Calculated properties

r2SCAN predicts that TlCuZnSe2 in I-4m2 has an E_form of -0.5 eV atom⁻¹.
r2SCAN gives K6O(CO3)2 in R-3 an E_form of -1.7 eV atom⁻¹.